According to r2SCAN+rVV10, a bilayer of ZrSSe (S-Zr-Se from the bottom) on ZrSSe (Se-Zr-S from the bottom) with its upper layer shifted 1/6 of the cell's long diagonal from AcB BcA stacking (sites lettered from the bottom, anions in capitals, AcB CaB is at 1/3) (remark: not checked against measurements) has an energy relative to AcB CaB stacking of 38.08 meV per unit cell, an interlayer distance between facing atomic planes of 3.342 Å and a Δφ (electrostatic potential in vacuum, above minus below) of -4.3 mV.

According to r2SCAN+rVV10, a bilayer of BiTeCl (Te-Bi-Cl from the bottom) on BiTeCl (Cl-Bi-Te from the bottom) with its upper layer shifted 1/6 of the cell's long diagonal from AcB BcA stacking (sites lettered from the bottom, anions in capitals, AcB CaB is at 1/3) (remark: not checked against measurements) has an energy relative to AcB CaB stacking of 63.80 meV per unit cell, an interlayer distance between facing atomic planes of 3.813 Å and a Δφ (electrostatic potential in vacuum, above minus below) of -4.3 mV.

According to DFT-LDA, a bilayer of BiTeI (Te-Bi-I from the bottom) on BiTeI (I-Bi-Te from the bottom) midway between AcB CaB and AcB AbC stacking (site letters run upward through the stack, cations lowercase and anions uppercase) (remark: not checked against measurements) has an energy relative to AcB CaB stacking of 36.59 meV per unit cell and an interlayer distance between facing atomic planes of 3.052 Å.